DFT results

* GdAgGe (P-62m): vdW-DF-cx Gd spin moment 6.95 μB
* half-Heusler GdPdBi: HSE06+D3 Gd spin moment 7.06 μB
* GdPd (Cmcm): r2SCAN+D4 Gd spin moment 7.13 μB
* Ba2GdInSe5 (Cmc21): r2SCAN0 Gd spin moment 7.02 μB
* gadolinium cuprate (Gd2CuO4) (I4/mmm): PBE Gd spin moment 6.78 μB, Cu spin moment 0.00 μB
* CsGdHgSe3 (Cmcm): r2SCAN0 Gd spin moment 7.03 μB
* gadolinium arsenide (GdAs) (Fm-3m): r2SCAN Gd spin moment 7.03 μB
* Ba3Gd2P4S16 (Pbcn): vdW-DF-cx Gd spin moment 6.89 μB
* GdRh2 (Fd-3m): r2SCAN Gd spin moment 7.12 μB
* gadolinium monosilicide (GdSi) (Pnma): PBE Gd spin moment 7.04 μB
* GdPt (Pnma): optB86b-vdW Gd spin moment 6.96 μB
* Gd5Si3 (P63/mcm): AM05 Gd spin moment 7.09 μB